Computed values

Formula & Symmetry & System & Method & Remark & Substitution energy [eV] \\
\hline
B2 Fe1 In1 O6 & R-3 & Pb_In, on 1 of 4 sublattice sites & DFT (LDA) & not the ground state; doubtful: it includes the strain energy of another functional's geometry & 2.32 \\
Mo3 S4 Se4 Sn1 & P3m1 & P_S (site 2 of 4), on 1 of 12 sublattice sites & PET-OMat-S (machine-learned potential) & doubtful: it includes the strain energy of another functional's geometry & 1.30 \\
Nb1 W3 & P4_2/mmc & Sn_Nb, on 1 of 8 sublattice sites & r2SCAN+rVV10 & - & 1.25 \\
hR24-WB3 & - & P_B, on 1 of 24 sublattice sites & LAK & doubtful: it includes the strain energy of another functional's geometry & 2.74 \\
Ag1 C1 Ca2 Ir1 & P4/mmm & Pb_Ag, on 1 of 6 sublattice sites & DFT (r2SCAN) & - & -0.54 \\
Ba2BiTaO6 & R-3 & Cs substituting for Ba, 1 in 8 & MACE-MPA-0 (machine-learned potential) & - & 2.70 \\
TaPd & P4/nmm & Pb substituting for Ta, 1 in 16 & DFT (r2SCAN) & - & 1.21 \\
C1 N1 & Pnnm & B_C, on 1 of 16 sublattice sites & LAK & doubtful: it includes the strain energy of another functional's geometry & -1.86 \\
L10 MnAl & - & Ge_Al, on 1 of 16 sublattice sites & hybrid DFT (HSE06) & doubtful & 0.43 \\
Hf1 K2 O6 Ta1 & Fm-3m & La_K, on 1 of 8 sublattice sites & r2SCAN+D3(BJ)-ATM & - & -8.71 \\
Al3 Fe1 & P4_2/mnm & Ru_Fe, on 1 of 8 sublattice sites & hybrid DFT (HSE06) & - & -2.25 \\
As5 B1 Ga2 In2 & I-4m2 & P_As (next to 4 Ga), on 1 of 25 sublattice sites & r2SCAN+SOC & - & -0.12 \\
Cs2 K2 Sb2 Zn1 & R-3m & Te_Sb, on 1 of 8 sublattice sites & SG4 & - & -0.25 \\
Sc7Si2Te2 & Imm2 & P substituting for Te (7-fold site), 1 in 6 & r2SCAN+rVV10 & - & -0.34 \\
Ba1 Pd1 Sr2 & Cmcm & Ca_Sr, on 1 of 12 sublattice sites & MS1 & doubtful: it includes the strain energy of another functional's geometry & -0.05 \\
Br6 Fr2 Sc1 Tl1 & Fm-3m & I_Br, on 1 of 24 sublattice sites & MS0 & doubtful: it includes the strain energy of another functional's geometry & 0.64 \\
S6 Se4 Sn4 Ta1 & P3m1 & P_S (site 6 of 6), on 1 of 18 sublattice sites & PET-MAD-S 1.6 (machine-learned potential) & doubtful: it includes the strain energy of another functional's geometry & 2.23 \\
ScRuGa3 & Pm-3m & Sn substituting for Ga (14-fold site), 1 in 18 & PET-MAD-S 1.6 (machine-learned potential) & - & -0.08 \\
As1 Cu3 S4 & P-43m & Sb_S, on 1 of 16 sublattice sites & hybrid DFT (HSE06) & doubtful: it includes the strain energy of another functional's geometry & 1.77 \\
Cu6 In1 O8 & I4/mmm & S_O, on 1 of 16 sublattice sites & DFT (PBEsol) & - & 2.15 \\
L12 Pt3Ag & Pm-3m & Fe substituting for Pt, 1 in 24 & MACE-MPA-0 (machine-learned potential) & - & -0.42 \\
Ni1 Pd2 Te4 & C2/m & In_Pd, on 1 of 8 sublattice sites & DFT (PBEsol) & - & 0.83 \\
HfZrC & P3m1 & O substituting for C, 1 in 9 & hybrid DFT (HSE06) & - & -3.13 \\
pyrite-type MgO2 & - & Bi_Mg, on 1 of 16 sublattice sites & hybrid DFT (HSE06) & - & 5.67 \\